{"compound": "amorphous SiO2 with 4.1×10¹⁴ OH/cm²", "system": "reaction [C5H9O2]* + Hf(NMe2)4 → NMe2* + [C5H9O2]Hf(NMe2)3 (Hf(NMe2)4 = tetrakis(dimethylamido)hafnium) at a full inhibitor layer of pivalic acid (bound by tBuCOOH + OH* → C5H9O2* + H2O; 2.8 per nm²), 1.45 nm² cell, gas at 10 Pa", "method": "transition-state theory on r2SCAN+rVV10", "remark": "not checked against measurements; an unconfirmed saddle; one patch of a glass that a learned potential made; the slab has a lower form; with estimated vibrations", "log10 of the frequency factor for reaction of the adsorbed molecule in s⁻¹ at 250 °C": 7.8, "log10[k(250 °C)/s⁻¹] for the adsorbed precursor state reacting": -8.0}